{"compound": "amorphous SiO2 with a surface fluorine density of 4.1 nm⁻²", "system": "Cl atom (bonded to Si of the surface) of reacted BCl3 (split into BCl2 (on O) and Cl (on Si)), coverage 0.69 per nm²", "method": "r²SCAN ΔSCF on r²SCAN+rVV10 geometries", "remark": "its lab check passed, but had no case like this; one small patch, and a learned potential made the glass; the surface is metastable, as it has a lower form; other products may be lower", "Cl 2p3/2 core-level binding energy (CLBE, from the surface's pre-adsorption vacuum level, aligned to one measured peak) [eV]": 206.05}
{"compound": "clean Ir(111)", "system": "Cl atom (in Cl5W; bonded to W, and to Ir of the surface; one of 4 alike) of reacted WCl6 (split into Cl5W (on Ir) and Cl (on Ir)), coverage 0.98 per nm²", "method": "r²SCAN ΔSCF on r²SCAN+rVV10 geometries", "remark": "its lab check passed, but had no case like this; other products may be lower", "Cl 2p3/2 XPS peak position on a Fermi-referenced binding-energy scale calibrated with one measured line [eV]": 198.22}
{"compound": "amorphous Al2O3 with a surface fluorine density of 7.2 nm⁻²", "system": "Cl atom (bonded to B) of intact adsorbed BCl3, coverage 0.90 per nm²", "method": "r²SCAN ΔSCF on r²SCAN+rVV10 geometries", "remark": "its lab check passed, but had no case like this; one small patch, and a learned potential made the glass; the surface is metastable, as it has a lower form; partly dissociated, with a bond stretched by over 18%; at best metastable, as a reacted form is lower; a bond of the surface opens", "Cl 2p3/2 core-level binding energy (CLBE, from the surface's pre-adsorption vacuum level, aligned to one measured peak) [eV]": 205.60}
{"compound": "hydroxylated monoclinic HfO2(-111), with 2.3 terminal OH and 2.3 bridging OH per nm²", "system": "Cl atom (in Cl4Ta; bonded to Ta, and to Hf of the surface; Cl-Ta 2.49 Å, Cl-surface Hf 2.59 Å) of the adsorbed product of the step O-H* + TaCl5 → O-TaCl4* + HCl, coverage 0.76 per nm²", "method": "PBEsol ΔSCF on r²SCAN+rVV10 geometries", "remark": "its lab check passed, but had no case like this; the product may have lower forms", "Cl 2p3/2 core-level binding energy (CLBE, from the surface's pre-adsorption vacuum level, aligned to one measured peak) [eV]": 204.11}
{"compound": "Mo(110), with half a layer of O in threefold hollows (2×1)", "system": "Cl atom (bonded to Al) of intact adsorbed AlCl3, coverage 0.89 per nm²", "method": "RPBE ΔSCF on r²SCAN+rVV10 geometries", "remark": "its lab check passed, but had no case like this; at best metastable, as a reacted form is lower", "Cl 2p3/2 XPS peak position on a Fermi-referenced binding-energy scale calibrated with one measured line [eV]": 199.50}
{"compound": "bare NiSi(010), in the setting Pnma, whose b is the shortest axis", "system": "Cl atom (bonded to Si, and to Ni of the surface) of intact adsorbed Si2Cl6, coverage 0.89 per nm²", "method": "r²SCAN ΔSCF on r²SCAN+rVV10 geometries", "remark": "its lab check passed, but had no case like this; the thin slab distorts; the surface is metastable, as it has a lower form; at best metastable, as a reacted form is lower", "Cl 2p3/2 XPS peak position on a Fermi-referenced binding-energy scale calibrated with one measured line [eV]": 200.48}
{"compound": "fluorine-passivated Si(100)-2×1 surface with a single F on every dimer atom", "system": "Cl atom (in AlCl2; bonded to Al; Cl-Al 2.13 Å) of reacted AlCl3 (split into AlCl2F (with F from the slab, on F) and Cl (on Si)), coverage 0.85 per nm²", "method": "r²SCAN ΔSCF on r²SCAN+rVV10 geometries", "remark": "its lab check passed, but had no case like this; other products may be lower", "Cl 2p3/2 core-level binding energy (CLBE, from the surface's pre-adsorption vacuum level, aligned to one measured peak) [eV]": 204.89}
{"compound": "β-Si3N4(0001) with 6.0 NH2 and 6.0 NH per nm²", "system": "Cl atom (bonded to Hf; accepting an H bond from N; one of 3 alike) of intact adsorbed HfCl4, coverage 0.67 per nm²", "method": "PBEsol ΔSCF on r²SCAN+rVV10 geometries", "remark": "its lab check passed, but had no case like this", "Cl 2p3/2 core-level binding energy (CLBE, from the surface's pre-adsorption vacuum level, aligned to one measured peak) [eV]": 203.50}
{"compound": "bare RuAl(110) surface", "system": "Cl atom (bonded to Si, and to Ru of the surface) of intact adsorbed SiH3Cl, coverage 1.00 per nm²", "method": "RPBE ΔSCF on r²SCAN+rVV10 geometries", "remark": "its lab check passed, but had no case like this; at best metastable, as a reacted form is lower", "Cl 2p3/2 XPS peak position on a Fermi-referenced binding-energy scale calibrated with one measured line [eV]": 200.23}
{"compound": "clean Ru(0001)", "system": "Cl atom (in Cl2Ti; bonded to Ti, and to Ru of the surface; one of 2 alike) of the adsorbed product of the step TiCl3* → TiCl2* + Cl* (earlier: TiCl4 dissociates at its bond to Cl), coverage 0.99 per nm²", "method": "RPBE ΔSCF on r²SCAN+rVV10 geometries", "remark": "its lab check passed, but had no case like this; the product may have lower forms", "Cl 2p3/2 XPS peak position on a Fermi-referenced binding-energy scale calibrated with one measured line [eV]": 198.69}
{"compound": "clean Rh(111)", "system": "Cl atom (bonded to Al, and to Rh of the surface) of intact adsorbed AlMe2Cl, coverage 1.01 per nm²", "method": "r²SCAN ΔSCF on r²SCAN+rVV10 geometries", "remark": "its lab check passed, but had no case like this; partly dissociated, with a bond stretched by over 18%; at best metastable, as a reacted form is lower", "Cl 2p3/2 XPS peak position on a Fermi-referenced binding-energy scale calibrated with one measured line [eV]": 198.52}